Calculated properties

Task: estimate the r²SCAN+rVV10 result for the reaction RuCpEt(CO)2 → Ru(C5H5)Et(CO)* + CO (RuCpEt(CO)2 = dicarbonyl(cyclopentadienyl)(ethyl)ruthenium) on methylated amorphous SiO2 with 2.8 × 10¹⁴ Si-CH3/cm² and 1.4 × 10¹⁴ OH/cm² (SiOCH model) (1.45 nm² cell) (remark: one patch of a glass that a learned potential made; the slab may have a lower form).
Answer: dTS(Ru–O) of the bond formed in the reaction 2.50 Å, dTS(Ru–C) of the bond cleaved in the reaction 2.43 Å and lower bound on the saddle-point imaginary frequency 123 1/cm

Task: estimate the r²SCAN+rVV10 result for the reaction RuO4 → RuO3* + O* on bare (0001) face of ruthenium (1.01 nm² cell) (remark: other bonds change too).
Answer: dTS(Ru–O) of the bond cleaved in the reaction 2.31 Å, lower bound on the saddle-point imaginary frequency 70 1/cm and zero-point vibrational energy (ZPVE) correction to the transition-state energy vs separated reactants -0.04 eV

Q: What does r²SCAN+rVV10 give for the reaction RuO4 → RuO3* + O* (dissociative adsorption) on W(110) surface, no adsorbates or surface termination groups (1.13 nm² cell) (remark: a structure isn't fully relaxed; other bonds change too; the saddle covers only a later part of the step)?
A: The TS bond length of the Ru–O bond that is cleaved is 2.61 Å and the minimum possible magnitude of the imaginary frequency at the saddle point is 148 1/cm.

Task: estimate the r²SCAN+rVV10 result for the reaction Ru(dmbd)(CO)3 → Ru(dmbd)(CO)2* + CO (Ru(dmbd)(CO)3 = tricarbonyl(2,3-dimethylbutadiene)ruthenium) on amorphous WO3 with 4.1 × 10¹⁴ OH/cm² (model of W native oxide) (1.46 nm² cell) (remark: one patch of a glass that a learned potential made).
Answer: dTS(Ru–O) of the bond formed in the reaction 2.45 Å, dTS(Ru–C) of the bond cleaved in the reaction 2.63 Å and lower bound on the saddle-point imaginary frequency 86 1/cm